Simulation summary

With r2SCAN meta-GGA, we obtain for Li2MgCd3 in Cmmm a heat of formation of -0.2 eV per atom. With r2SCAN meta-GGA, we obtain for Zn2PI in I-42d a heat of formation of -0.5 eV per atom. Calculations on Cs2CdCl2F2 in I4/mmm with HSE06 hybrid DFT yield a calculated band gap of 5.3 eV. With r2SCAN meta-GGA, we obtain for VW in Imma a density of 13.44 g/cm^3, an energy relative to competing phases of -1 meV/atom, a cohesive energy of 6.40 eV per atom and a Fermi-level density of states of 0.83 per eV per atom. Calculations on K3Ba2Bi2H in I-4m2 with r2SCAN meta-GGA yield a density of 4.39 g/cm^3, an energy relative to competing phases of 114 meV/atom and a cohesive energy of 2.35 eV per atom. Calculations on MnBe in Pm-3m with r2SCAN meta-GGA yield a heat of formation of -0.1 eV per atom. Calculations on CaSn2Bi in P4/mmm with GGA-PBE yield a cell volume per atom of 29 Å³/atom. Calculations on lithium monoarsenide in P21/c with r2SCAN meta-GGA yield a CBM effective mass of 0.58 m₀. Calculations on AlSiSbTe in P3m1 with r2SCAN meta-GGA yield a magnetization M of 0.0 μB per atom. Calculations on RbCrSnSe4 in Pm with r2SCAN+rVV10 yield a heat of formation of -0.9 eV per atom. Calculations on YAgS2 in P21/c with r2SCAN, of the electrons alone, at long wavelengths yield an optical refractive index of 2.552 and a birefringence Δn of 0.088. With r2SCAN, from the Fermi surface, we obtain for Zr5Ga3 in P63/mcm a mean plasma energy ħω_p of 2.15 eV.